1. HfNbCN (space group R3m, rhombohedral): PBEsol+SOC density of electronic states g(E) within roughly 0.2 eV on either side of the Fermi level 0.321 states/eV per atom, Fermi velocity averaged over the Fermi surface 6.961 10⁵ m/s
2. Ti₂SiGe (space group P-6m2, hexagonal): optB88-vdW (remark: doubtful) density of electronic states g(E) within roughly 0.2 eV on either side of the Fermi level 0.420 states/eV per atom
3. BaSrFeBiO6 (space group F-43m): DFT (PBE) (remark: not the ground state; doubtful) density of electronic states g(E) within roughly 0.2 eV on either side of the Fermi level 0.073 states/eV per atom, spin polarisation near the Fermi level -70.77 %
4. Sb (space group Fm-3m, cubic): r2SCAN meta-GGA density of electronic states g(E) within roughly 0.2 eV on either side of the Fermi level 0.681 states/eV per atom, Fermi velocity averaged over the Fermi surface 14.20 10⁵ m/s
5. CoPtNi₂Si₄ (space group Pm, monoclinic), +1.2% biaxial strain in the (001) plane: DFT (PBEsol) density of electronic states g(E) within roughly 0.2 eV on either side of the Fermi level 0.283 states/eV per atom, E_strained − E_unstrained 3.662 meV atom⁻¹, average in-plane stress (tensile positive) 3.760 GPa
6. BiSbO₄ (space group P-4m2, tetragonal): TPSS density of electronic states g(E) within roughly 0.2 eV on either side of the Fermi level 0.231 states/eV per atom
7. PdCo₃GeSi₃ (space group R3, rhombohedral), -1% biaxial strain in the (0001) plane: DFT (PBE) density of electronic states g(E) within roughly 0.2 eV on either side of the Fermi level 0.445 states/eV per atom, E_strained − E_unstrained 2.215 meV atom⁻¹, average in-plane stress (tensile positive) -2.968 GPa
8. Ag₆GaSb (space group P-6m2, hexagonal): r2SCAN+SOC density of electronic states g(E) within roughly 0.2 eV on either side of the Fermi level 0.247 states/eV per atom